Calculated properties

| Compound | Space group | Case | Functional | Remark | Result |
|---|---|---|---|---|---|
| cubic RuAl | #221 | random distribution of Hf on the Al sublattice, c = 2.8/100 per lattice site, or 6% relative to Al sites only | PBEsol | - | RMS atomic displacement from lattice sites 0.04 Å; largest principal strain against the perfect crystal at equal volume, in any cell, uncertain by up to 2 points 0.2 % |
| AlN | - | Ag incorporated on the Al sublattice (Ag_Al), charge +1, spin 3/2, about C3v symmetry, nucleus: N with 4 Al at 1.87 to 1.90 Å, 4.8 Å from the atom with the most spin, mean of 6 alike | PBEsol on HSE06 geometries | - | ¹⁴N Fermi contact hyperfine constant 0.59 MHz; ¹⁴N dipolar HFCC A_dip (A∥ = A_iso + 2A_dip) 0.78 MHz; e²Qq/h (¹⁴N) -0.08 MHz; net spin within the atom's Voronoi cell 0.043 electrons |
| gallium dangling bond back-bonded to three nitrogen atoms near the interface of SiO2 on polar Al0.25Ga0.75N faces | - | 0.6 Å into the Al0.25Ga0.75N from interface 1, the metal face, (0001), of Al0.25Ga0.75N against SiO2, total charge 0, reaction: among the atoms of Ga• + H2S, a step that breaks Ga-O and S-H and forms Al-S, Ga-O and O-H | r2SCAN + transition-state theory with a kT/h prefactor | one path at one site in one model; a more direct path may be much lower; not checked against measurements | log10 of the ZPE-corrected forward rate constant in s⁻¹ at 125 °C 1.2; log10 of the ZPE-corrected forward rate constant in s⁻¹ at 400 °C 6.2; log10(k_rev/s⁻¹) with zero-point energy correction at 125 °C 0.1; log10(k_rev/s⁻¹) with zero-point energy correction at 400 °C 5.6 |
| gaseous TaO | - | name: tantalum monoxide | binary-encounter-Bethe (BEB) theory on G0W0 levels//ωB97X-D3(BJ) | not checked against measurements | peak total electron-impact ionisation cross-section 7.53 Å²; electron ionization (EI) cross-section peak energy 63 eV |
| amorphous Ga-Zn oxide (Ga:Zn = 2:1) | - | Ga atom (bonded to 4 O; to 5 O without the defect; 2.45 Å from the defect) at an O vacancy (charge +2; the missing O was bonded to 3 Ga and 1 Zn; nearest metals Ga at 2.4 Å, Ga at 2.4 Å, Ga at 2.5 Å, Zn at 2.7 Å and Zn at 3.0 Å) | r2SCAN | not checked against measurements; a learned potential made the glass; includes a lasting rearrangement of the glass; without the cell's charged background, about 0.2 eV higher per unit of positive charge; with the core hole its sign may differ | Ga 1s BE shift (initial state only) vs. mean Ga BE of the defect-free film 0.40 eV; change in the atom's initial-state Ga 1s binding energy on introducing the defect 0.21 eV |
| pristine Rh(111) | - | band of the in-plane vibration of H bonded to three Rh (the higher in wavenumber of 2 such; one mode per cell) at the reacting site after the step H2O → OH* + H* (H2O dissociates at a bond to H), in-plane cell area of 1.0 nm² | r2SCAN+rVV10 | such values missed their lab check in r2SCAN+rVV10; the product may have lower forms | vibrational frequency in the harmonic approximation 800 1/cm; harmonic wavenumber with deuterium substituted for hydrogen 566 1/cm |
| diamond(111):H at full coverage (one H per topmost C atom) | - | ordered monolayer of the alkyne C14H26 (C-H* + R-C≡CH → C-CH=CHR*, R = dodecyl), 1-molecule cell, 3.65 molecules/nm² | r2SCAN+rVV10 on rev-vdW-DF2 geometries | not checked against measurements | reaction energy per molecule relative to the uncoated surface and gas-phase molecules (negative = favorable) -2.19 eV |
| H2S-covered zinc-blende ZnS(110) (one molecule per topmost Zn, degree of dissociation into SH and H equal to 1/3) | - | band of the antisymmetric Si-C stretch of CH3 bonded to Si (mixed with the rock of CH3 bonded to Si; one mode per cell) at the reacting site after the step S-H* + SiMe3(NMe2) → S-SiMe3* + HNMe2, in-plane cell area of 1.2 nm² | r2SCAN+rVV10 | the product may have lower forms | vibrational frequency in the harmonic approximation 705 1/cm; harmonic wavenumber with deuterium substituted for hydrogen 569 1/cm |
| saddle point for H migration into the Al-terminated (110) surface of Al3Ti | - | the least strongly bound of 10.0 H/nm² adsorbed atoms (7 per cell), the others staying on the surface, on the path between its preferred site in the top 2.15 Å and its preferred site 2.15 to 5 Å below the surface | rev-vdW-DF2 | - | H height above the topmost atoms of the clean surface -3.92 Å; d_min(H–Al) 1.69 Å; minimum separation between this H and the remaining H adatoms 4.88 Å; Bader charge of the hydrogen atom -0.98 e |
| clean m-ZrO2(-111) | - | N atom (in C2H6N; bonded to 2 C, and to Zr of the surface; N-C 1.44 to 1.45 Å, N-surface Zr 2.09 Å) of the adsorbed product of the step Hf(NMe2)3* → Hf(NMe2)2* + NMe2* (earlier: Hf(NMe2)4 dissociates at its bond to NMe2), areal coverage of 0.75 per square nanometer | HSE06 ΔSCF on r2SCAN+rVV10 geometries | its lab check passed, but had no case like this; the product may have lower forms | N 1s binding energy (referenced to the vacuum level of the adsorbate-free surface, calibrated to one measured line) 402.07 eV |
| hydroxylated α-cristobalite SiO2(101) (single silanols, 4.9 OH/nm²) | - | surface O atom (bonded to Si, and to W of the adsorbate; 0.3 Å below the adsorbate-free surface's top heavy atom) beside the adsorbed product of the step O-WCl4* + AlMe3 → O-WMeCl3* + AlMe2Cl (earlier: WCl5 binds at O-H and loses Cl as HCl), areal coverage of 0.61 per square nanometer | r2SCAN on r2SCAN+rVV10 geometries | the product may have lower forms | ground-state q_Bader(O) -1.31 e; Bader charge on O in the core-hole state, including the charge of the hole -0.80 e |
| fluorinated anatase TiO2(001) (F_term = 4.7 nm⁻²) | - | etch step *TiF + *O + HF(g) + HF(g) → *TiF-F + *O-H + HF(g) (HF splitting its H-F bond over TiF and O, with a second HF as the proton's relay), surface area of 1.28 nm² per cell | RPBE//r2SCAN+rVV10 | not checked against measurements; a higher saddle may lie on the way; the saddle covers only a later part of the step; the saddle covers only part of the step | reverse reaction barrier with an intermediate as the initial state 0.49 eV |
| hexagonal Ru | #194 | isolated 2.99 nm thick (0001) slab, 14 atomic layers thick, top surface covered by an ordered fluorine overlayer at 7.9 atoms nm⁻² | RPBE on rescaled r2SCAN geometries | this method missed its lab check on elements' work functions | WF (avg. of top and bottom faces) 5.50 eV |
| ZnInGaO4 | R3m | Be on In's site, ordered model, charge -1, Be relaxed off the site | r2SCAN + T-matrix | not checked against measurements; the defect's scattering is probably a little low; a charged defect's resonance can depend on the cell's size; the real, disordered material conducts heat much less well | lowest resonance frequency of phonon scattering from scattering phase shifts, sharp and broad resonances alike 4.1 THz |
| initially unpassivated GaAs(110) with bromine adsorbed to an areal density of 4.4 atoms/nm² | - | reaction Br(g) → Br(surface), surface area of 1.35 nm² per cell | RPBE//r2SCAN+rVV10 | r2SCAN+rVV10 missed its lab check on metals; a rebuilt layer, which a real surface needn't reach | average reaction energy from zero to this coverage -2.26 eV |
| hydroxyl-terminated bixbyite Y2O3(111) with 3.1 bridging OH groups per square nanometer | - | C atom (in C5H7O2; bonded to H and 2 C) of reacted acetylacetone (enol) (split into C5H7O2 (on Y) and H (on O)), areal coverage of 0.52 per square nanometer | r2SCAN ΔSCF on r2SCAN+rVV10 geometries | its lab check passed, but had no case like this; other products may be lower | C 1s binding energy (referenced to the vacuum level of the adsorbate-free surface, calibrated to one measured line) 288.59 eV |
| alpha-Al2O3 | - | vacancy-N pair (Va_O–N_O), total magnetization (μB): 0 for q = +3, 1 for q = +2, metastable minimum for q = +2 | HISS | it has rearranged away from the named sites; this method missed its lab check | (3+/2+) CTL above the VBM 1.86 eV; (3+/2+) CTL below the CBM 7.59 eV |
| cubic ScAl | #221 | Pd incorporated on the Sc sublattice (Pd_Sc) | r2SCAN | not checked against measurements; may not be converged with the cell's size | defect formation energy of dissolved Pd, chemical potentials fixed by bulk Pd and bulk Sc -0.46 eV |
| bare InP(110) surface with no adsorbates | - | band of the antisymmetric Si-C stretch of CH3 bonded to Si (mixed with the rock of CH3 bonded to Si; one mode per cell) at the reacting site after the step SiMe3(NMe2) → SiMe3* + NMe2*, in-plane cell area of 1.5 nm² | r2SCAN+rVV10 | the product may have lower forms | mean bond length ⟨r⟩ of the stretching bonds 1.871 Å; Cartesian interatomic force constant along the bond 14.0 eV/Å²; participation of the named motion in the band 57 % |
| polar orthorhombic (Pca21) Hf0.75Zr0.25O2 with Mg on 6.25% of the cation sites and compensating vacancies on 3.12% of the O sites | - | fully relaxed (zero stress), one Hf23Zr7Mg2O62 SQS realization, single ferroelectric domain, Voigt axes 1 ∥ long lattice vector and 3 ∥ P counted from fluorite | r2SCAN+rVV10 | not checked against measurements | piezoelectric tensor element e33 -0.85 C m⁻²; piezoelectric tensor element e31 -0.77 C m⁻²; piezoelectric tensor element e32 -1.10 C m⁻²; piezoelectric tensor element e15 -0.01 C m⁻²; piezoelectric tensor element e24 0.66 C m⁻² |
| reaction Al(CH3CH(CH2)CH3)3F* + ZrF3* → Al(CH3CH(CH2)CH3)2F* + Zr(CH3CH(CH2)CH3)F3* on Al-terminated D023-ZrAl3(110) | - | - | r2SCAN+rVV10//rev-vdW-DF2 | this method puts whole depositions too far uphill | energy change of the surface reaction, each species adsorbed on its own -1.01 eV |
| prereaction complex for gas-phase formation of Ru(NH2)2F3 and HF from Ru(NH2)F4 and NH3 by protonolysis | - | spin multiplicity 2 | PBE0-D3(BJ)//ωB97X-D3(BJ) | not checked against measurements | ΔH(298 K) relative to separated reactants -119.6 kJ/mol |
| hexagonal MoSi2 | #180 | C40 structure, (11-21)[1-100] shear, all other stress components relaxed | r2SCAN | treated as a metal, though r2SCAN gives it a small gap | modulus of rigidity at low strain 180 GPa |
| clean silver (111) surface | - | ordered monolayer of the carboxylic acid C12H25NO2 (R-COOH → RCOO* + ½ H2, R = 11-aminoundecyl), 2-molecule cell, 5.56 molecules/nm² | rev-vdW-DF2 | not checked against measurements | reaction energy per molecule relative to the uncoated surface and gas-phase molecules (negative = favorable) -1.27 eV; energy change per unit area on reaction of the gas with the uncoated surface (negative if energy is released) -7.1 eV/nm²; work function Φ of the uncoated substrate 4.77 eV |
| beta-Ga2O3 | - | O-Zr pair (O_i–Zr_Ga), energetically preferred configuration in each charge state | HSE06 | the pair may not be bound; the supercell may bias an open shell's anisotropy; not checked against measurements | Fermi level above EV at which the stable charge state changes between +2 and +1, for a hydrostatic volume change of -1.5% 0.862 eV; Fermi level above EV at which the stable charge state changes between +2 and +1, for a hydrostatic volume change of +1.5% 0.891 eV; CTL (+2/+1) referenced to the valence band edge, -2% in-plane biaxial strain on (001) 0.795 eV; CTL (+2/+1) referenced to the valence band edge, +2% in-plane biaxial strain on (001) 0.858 eV; thermodynamic transition level ε(+2/+1) relative to the valence band maximum, uniaxial stress along [100] giving -1% strain 0.882 eV; thermodynamic transition level ε(+2/+1) relative to the valence band maximum, uniaxial stress along [100] giving +1% strain 0.868 eV |
| a-InGaZnO (In:Ga:Zn = 10:1:1) | - | O atom (bonded to 4 In; 3.15 Å from the defect) at interstitial H (charge -1; as a hydroxyl; nearest metals In at 2.6 Å, In at 2.6 Å, In at 2.7 Å, In at 2.8 Å and In at 3.1 Å) | r2SCAN | not checked against measurements; a learned potential made the glass; it may ionize in a larger cell; metals trap two of the electrons, and in HSE06 such forms are almost never as stable as charge +1; without the cell's charged background, about 0.2 eV higher per unit of positive charge; with the core hole its sign may differ | O 1s BE shift (initial state only) vs. mean O BE of the defect-free film 0.55 eV; change in the atom's initial-state O 1s binding energy on introducing the defect -0.09 eV |
| a-InGaZnO (In:Ga:Zn = 2:1:3) | - | O atom (bonded to 2 In, 1 Ga and 1 Zn; 2.88 Å from the defect) at interstitial H (charge -1; as H on metal; nearest metals Ga at 1.6 Å, In at 2.1 Å, In at 2.9 Å, Zn at 3.4 Å and Ga at 3.7 Å) | r2SCAN | such values missed their lab check; a learned potential made the glass; usually not the lowest form at this charge; includes a lasting rearrangement of the glass | C_Q(¹⁷O) -2.47 MHz; asymmetry ηQ of the quadrupole coupling tensor 0.46 |
| F/Al(100) (single adatom) | - | - | r2SCAN+rVV10 | - | dTS(ad–Al), shortest, lowest-barrier hop 1.70 Å; adatom z coordinate at the saddle point of the easiest hop, with the clean surface's topmost atom at z = 0 1.54 Å; absolute Hirshfeld spin moment of the adatom at the saddle point of the easiest hop 0.00 Bohr magnetons |
| reaction Al(CH3)3* → Al(CH3)2* + CH3* on Al-terminated γ-TiAl(110) precovered with 17.5 Al per nm² | - | in-plane cell area 1.37 nm² | rev-vdW-DF2 | - | d(Al–C) at the transition state for the bond being cleaved 2.79 Å; absolute value of the transition-state imaginary frequency, frozen slab 34 1/cm; q_Bader(ads) at the TS -0.27 e; zero-point vibrational energy correction to the forward reaction barrier -0.02 eV |
| c-In2O3 | - | H-C pair (H_i–C_O), total magnetic moment 1 μB for q = +2 and 0 μB for q = +1 | HISS | it has rearranged away from the named sites; one charge is never the lowest (negative U) | generalised configuration coordinate offset ΔQ between the +2 and +1 charge states 2.74 amu^½ Å; maximum atomic displacement between charge states +2 and +1 0.20 Å |
| amorphous indium-gallium oxide (2:1 In:Ga) | - | In atom (bonded to 6 O; to 5 O without the defect; 2.80 Å from the defect) at interstitial H (charge -1; as a hydroxyl; nearest metals Ga at 2.5 Å, In at 2.7 Å, In at 2.8 Å, In at 3.0 Å and In at 3.1 Å) | HSE06 on r2SCAN geometries | such values missed their lab check, which had only other elements; a learned potential made the glass; it may ionize in a larger cell; metals trap two of the electrons, and in HSE06 such forms are almost never as stable as charge +1; includes a lasting rearrangement of the glass | indium-115 quadrupolar coupling C_Q -209 MHz |
| amorphous indium-gallium oxide (3:1 In:Ga) | - | O atom (neighbours Ga at 1.86 Å (which has 4 O), In at 2.07 Å (6 O), In at 2.09 Å (6 O); 2.92 Å from the defect) at an O vacancy (charge +2; the missing O was bonded to 4 In; nearest metals In at 2.5 Å, In at 2.6 Å, In at 2.7 Å, In at 2.8 Å and Ga at 2.9 Å), 1 eV line broadening, absolute energy scale set by the measured peak of ZnO | LAK with a full core hole on r2SCAN geometries | such values missed their lab check; a learned potential made the glass | rising-edge energy at 0.25 Mb in the O K-edge absorption spectrum 531.87 eV; intensity-weighted mean energy of the O K-edge absorption (528–548 eV) 538.74 eV; O K-edge NEXAFS peak position (1st of 2) 533.9 eV; absorption peak position E_peak at the O K edge (peak 2 of 2) 539.3 eV |